With HSE06, we obtain for Ba2NiTcO6 [R-3m] a calculated minimum direct band gap of 1.37 eV.